Formula	Space group	Case	Functional	Remark	Result
Al3Ga4Ag(010)	C2/m, monoclinic	5.8 Å thick film	optB88-vdW	-	density of states within about 0.2 eV of the Fermi energy 0.415 states/eV per atom
Au3Y	Pmmn, orthorhombic	-	HSE	-	atomic volume 19.9 A^3/atom
AlB3N4	R3m, rhombohedral	-	WC	-	theoretical Eg 2.85 eV
Al5Ni(11-20)	P-3m1, trigonal	4.2 Å thick film	GGA-PBEsol	-	work function φ 4.40 eV
Zr2Ir2NiCuAl2	P-4m2	-	HSE	-	formation energy -0.80 eV atom⁻¹
GaPdLa	P-62m, hexagonal	Pd-site In (In_Pd) (next to 3 Ga and 6 La), dopant: In, 16.7%	GGA-PBEsol	-	density of states within about 0.4 eV of the Fermi energy 0.629 states/eV per atom
BiHfMg	I4/mmm, tetragonal	Hf-site Zr (Zr_Hf), 1/10 substitution	r²SCAN	-	density of states within about 0.4 eV of the Fermi energy 0.415 states/eV per atom
GaRu2V2(001)	Cmcm, orthorhombic	8.3 Å thick film	HISS	-	density of states within about 0.2 eV of the Fermi energy 0.381 states/eV per atom
Ba2SrSeO6	Fm-3m	-	HSE	-	theoretical maximum gap around the Fermi energy 4.563 eV; theoretical highest occupied to lowest unoccupied eigenvalue gap 4.563 eV
MgSc5N6	C2/m	(010) surface, 14.2 Å film	GGA-PBEsol	-	work function φ 4.17 eV
PtRh2Fe	P4/mmm, tetragonal	neutral Rh-on-Pt antisite (Rh_Pt), periodic cell with 32 atoms	GGA-PBEsol	-	density of states within about 0.4 eV of the Fermi energy 1.008 states/eV per atom; spin polarization near the Fermi level 10.18 %; cell spin magnetic moment 30.99 μB; maximum atom-resolved spin moment 3.118 μB
SnAu2Ba(11-20)	R-3m, rhombohedral	11.9 Å thick film	HSE	-	work function φ 3.79 eV
Al4Rh5Zr	P4/mmm, tetragonal	-	SevenNet-0 (machine-learned potential)	-	formation energy -1.03 eV atom⁻¹
ZrGe	Cmcm	(010) surface, 15.1 Å film	r2SCAN+SOC	-	density of states within about 0.2 eV of the Fermi energy 0.526 states/eV per atom
Ga6V10C	P-31m, trigonal	vanadium-site Mo (Mo_V) (site 1 of 3), 1/20 substitution	r²SCAN	-	density of states within about 0.4 eV of the Fermi energy 0.658 states/eV per atom
GaCuTi4N2	P-6m2, hexagonal	-	r²SCAN	-	atomic volume 12.6 A^3/atom
SnCaNa2Br6	R3, rhombohedral	neutral interstitial H (H_i), periodic cell with 30 atoms	r²SCAN	-	maximum change in position of a host atom 0.448 Å
PdCs2H2	Pnnm, orthorhombic	Pd-site Pt (Pt_Pd), 1/6 substitution	GGA-PBEsol	-	length of lattice vector a 6.805 Å; lattice parameter b 8.326 Å; length of lattice vector c 5.426 Å; mean distance between the dopant and its 2 nearest neighbours 1.660 Å; relative change in volume per atom -0.337 %
Al4SeS3Cl4	P3m1, trigonal	-	r2SCAN+D3(BJ)	-	elastic constant C44 5.61 GPa; E_mix (ref. AlSCl and AlSeCl, both P3m1) 2.198 meV atom⁻¹; ν (Hill average) 0.265
MgLaSc2Pd4	R-3m	-	MS1	-	density of states within about 0.4 eV of the Fermi energy 0.615 states/eV per atom
BiPd8Sr4Sb3	Fmm2, orthorhombic	-	PET-OMat-S (machine-learned potential)	-	bulk modulus B 45 GPa
Sr2AuBi	Fm-3m	(110) surface, 11.1 Å film	HSE	-	theoretical Eg 0.54 eV
gray As	R-3m	sheet, 1 layer	GAM	-	E_vac − E_CBM 3.57 eV
HfZr3Sb2As2	P3m1	Ge substituting for As (next to 6 Zr), 1 in 8	HSE	-	energy of substitution 0.96 eV
Al2CuRu3	P-3m1, trigonal	-	SevenNet-0 (machine-learned potential)	-	lowest ω_opt(Γ) (< 0 if imaginary) 26.88 1/cm
InAgTi	-	(11-20) slab, approximately 9 Å thick, with Mg on the outermost Ag sites	HSE	-	theoretical Eg 0.00 eV
Y5C	R-3m	neutral C interstitial, 24-atom cell	LDA	-	density of states within about 0.4 eV of the Fermi energy 1.195 states/eV per atom
HoPO4	-	(110) slab, approximately 10 Å thick, with Se on the outermost O sites	GGA-PBEsol	-	net magnetic moment μ 0.61 μ_B/atom
Sc4GeS3	-	(100) slab, approximately 8 Å thick, with In on the outermost Sc sites	LDA	-	work function φ 4.07 eV
BiAgCa2Se4	P2/m, monoclinic	neutral Bi vacancy (V_Bi), periodic cell with 32 atoms	GGA-PBEsol	doubtful: the moment doesn't fit the electron count, so bands are partly filled on this k-mesh	cell spin magnetic moment 1.167 μB; maximum atom-resolved spin moment 0.080 μB
Pd7Sr3Si2	C2/m, monoclinic	neutral Pd vacancy (V_Pd) (6-fold site), periodic cell with 36 atoms	GGA-PBEsol	-	average outward relaxation of the first-neighbor shell around the defect 0.020 Å; maximum change in position of a host atom 0.034 Å
TlAlNi3Y	Imma, orthorhombic	-	LDA	doubtful: it includes the strain energy of another functional's geometry	E_mix (ref. YNi3Al2 and YNi3Tl2, both Cmmm) 2.624 meV atom⁻¹